First-principles data

## 1T-VS2 [P-3m1], at 6 GPa
r2SCAN+D3(BJ) results
volume: 15.3 Å³/atom

## Gd3ZrO [P-4m2]
PBEsol results
elastic Debye temperature: 255.5 K